Calculated properties

HSE predicts that the (001) surface of tetragonal chalcocite (Cu2S) (10.4-Å-thick slab) has a computed band gap of 2.18 eV. As measured, Cu2S (P21/c) has a band gap of 1.2 eV (p-type).